Calculated properties

TlPbBr3 [R3c, no. 161] by r2SCAN+rVV10 -> ΔHf -1.2 eV/atom
Al6N2P3As [P3m1, no. 156], on the lattice of Ga6N2P3As by HSE03 -> calculated min. direct gap 0.190 eV
Tl2AgBiCl6 [Fm-3m, no. 225] by DFT-LDA -> CBM effective mass 0.35 m₀
AuAl [P-6m2, no. 187] by r2SCAN meta-GGA -> lowest zone-center optical phonon frequency (negative if imaginary) 180.2 cm-1
Pb4CdSTe4 [R-3m, no. 166], -1.6% biaxial strain in the (0001) plane by DFT (PBEsol) -> lowest zone-center optical phonon frequency (negative if imaginary) 32.60 cm-1
Ca4Rh2NiPdZn2 [Cm, no. 8] by DFT (PBEsol) -> longitudinal wave speed cL in a polycrystal 4.610 km s⁻¹, transverse acoustic velocity vT in polycrystalline form 2.400 km s⁻¹, elastic-constant Debye temperature TD 296.6 K
Sr2AlO3H [I4mm, no. 107], at 3 GPa by HSE06+BSE -> binding energy of the lowest Q = 0 exciton 0.627 eV, lowest dipole-allowed exciton energy 5.322 eV, refractive index at 589 nm including excitonic effects 2.028
GaGeO3 [P-31m, no. 162], -3.6% uniaxial strain along [11-20] by DFT-LDA -> calculated band gap 2.7 eV